DFT results

diamond cubic Si (space group Fd-3m), Be on Si's site, charge -1, spin 1/2, about Cs symmetry, nucleus: Si with 1 Be at 2.33 Å and 3 Si at 2.35 to 2.36 Å, with the most spin | PBEsol on HSE06 geometries (remark: probably depends on the cell's size) | ∫(ρ↑ − ρ↓) dV over the atom's Voronoi cell: 0.107 electrons
3C-SiC (space group F-43m), Fe-for-Si substitution (FeSi), 3C polytype, charge +1, spin 1/2, about D2d symmetry, nucleus: Si with 4 C at 1.88 to 1.92 Å, 3.09 Å from the atom with the most spin, mean of 4 alike | PBEsol on HSE06 geometries (remark: the ground state is unsure; may be spin-contaminated; not a gapped ground state in this method) | ∫(ρ↑ − ρ↓) dV over the atom's Voronoi cell: 0.009 electrons